{"compound": "Nd₃NiGaS₇", "space_group": "P6₃", "method": "r²SCAN", "remark": "4f levels left out; 4f moments left out", "gap slope with pressure [meV/GPa]": -24.3, "calculated gap slope with log volume [eV]": 1.53, "calculated least direct gap slope with log volume [eV]": 0.94, "log moment slope with log volume": 0.10, "hydrostatic bulk modulus [GPa]": 63.0}
{"compound": "PdMo(NH₃)₄O₄", "space_group": "I4₁/amd", "method": "r2SCAN+rVV10", "gap slope with pressure [meV/GPa]": 34.4, "calculated gap slope with log volume [eV]": -1.10, "calculated least direct gap slope with log volume [eV]": -1.21, "hydrostatic bulk modulus [GPa]": 31.8}
{"compound": "lomonosovite (Na₅Ti₂Si₂O₉(PO₄))", "method": "r²SCAN", "gap slope with pressure [meV/GPa]": 17.7, "calculated gap slope with log volume [eV]": -1.60, "calculated least direct gap slope with log volume [eV]": -1.37, "hydrostatic bulk modulus [GPa]": 90.5}
{"compound": "Fr₂NaRhF₆", "space_group": "Fm-3m", "method": "r²SCAN", "gap slope with pressure [meV/GPa]": 19.7, "calculated gap slope with log volume [eV]": -0.81, "calculated least direct gap slope with log volume [eV]": -0.81, "hydrostatic bulk modulus [GPa]": 40.9}
{"compound": "ZnCrF5", "space_group": "C2/c", "method": "r2SCAN+U", "gap slope with pressure [meV/GPa]": 15.9, "calculated gap slope with log volume [eV]": -1.22, "calculated least direct gap slope with log volume [eV]": -1.22, "log moment slope with log volume": 0.03, "hydrostatic bulk modulus [GPa]": 76.8}
{"compound": "BaZnOS", "space_group": "Cmcm", "method": "r²SCAN", "gap slope with pressure [meV/GPa]": -24.3, "calculated gap slope with log volume [eV]": 1.62, "calculated least direct gap slope with log volume [eV]": -3.88, "hydrostatic bulk modulus [GPa]": 66.5}
{"compound": "IrPS", "space_group": "Pca2₁", "method": "r²SCAN", "gap slope with pressure [meV/GPa]": -7.0, "calculated gap slope with log volume [eV]": 1.41, "calculated least direct gap slope with log volume [eV]": -2.49, "hydrostatic bulk modulus [GPa]": 201}
{"compound": "MgInCrS4", "space_group": "Imma", "method": "r²SCAN", "gap slope with pressure [meV/GPa]": 3.6, "calculated gap slope with log volume [eV]": -0.28, "calculated least direct gap slope with log volume [eV]": -1.15, "log moment slope with log volume": 0.37, "hydrostatic bulk modulus [GPa]": 78.4}
{"compound": "Rb₃TcH₈", "space_group": "I-42m", "method": "r²SCAN", "gap slope with pressure [meV/GPa]": 66.2, "calculated gap slope with log volume [eV]": -1.63, "calculated least direct gap slope with log volume [eV]": -3.00, "hydrostatic bulk modulus [GPa]": 24.6}
{"compound": "SrMnF₅", "space_group": "C2/c", "method": "r2SCAN+U", "gap slope with pressure [meV/GPa]": 5.0, "calculated gap slope with log volume [eV]": -0.18, "calculated least direct gap slope with log volume [eV]": -0.24, "log moment slope with log volume": 0.04, "hydrostatic bulk modulus [GPa]": 36.3}
{"compound": "C₁₄H₁₀F₂N₂", "space_group": "P2₁/c", "method": "r2SCAN+rVV10", "gap slope with pressure [meV/GPa]": -126, "calculated gap slope with log volume [eV]": 1.55, "calculated least direct gap slope with log volume [eV]": 1.55, "hydrostatic bulk modulus [GPa]": 12.2}
{"compound": "Cr₃Sb(PO₄)₄", "space_group": "Pm", "method": "r2SCAN+U", "gap slope with pressure [meV/GPa]": -12.2, "calculated gap slope with log volume [eV]": 0.76, "calculated least direct gap slope with log volume [eV]": -0.21, "log moment slope with log volume": 0.01, "hydrostatic bulk modulus [GPa]": 62.1}
{"compound": "C₁₄H₈S₂", "space_group": "P2₁/c", "method": "r2SCAN+rVV10", "gap slope with pressure [meV/GPa]": -93.2, "calculated gap slope with log volume [eV]": 1.11, "calculated least direct gap slope with log volume [eV]": 0.49, "hydrostatic bulk modulus [GPa]": 11.9}
{"compound": "TGG (Tb₃Ga₅O₁₂)", "method": "r²SCAN", "remark": "4f levels left out", "gap slope with pressure [meV/GPa]": 36.4, "calculated gap slope with log volume [eV]": -6.52, "calculated least direct gap slope with log volume [eV]": -6.52, "hydrostatic bulk modulus [GPa]": 179}
{"compound": "SrBiO₂F", "space_group": "P2₁/m", "method": "r²SCAN", "gap slope with pressure [meV/GPa]": -81.1, "calculated gap slope with log volume [eV]": 2.93, "calculated least direct gap slope with log volume [eV]": 0.42, "hydrostatic bulk modulus [GPa]": 36.1}
{"compound": "Be₃Mn₄Ge₃O₁₂Se", "space_group": "P-43n", "method": "r2SCAN+U", "gap slope with pressure [meV/GPa]": 14.0, "calculated gap slope with log volume [eV]": -1.56, "calculated least direct gap slope with log volume [eV]": -1.60, "log moment slope with log volume": 0.07, "hydrostatic bulk modulus [GPa]": 111}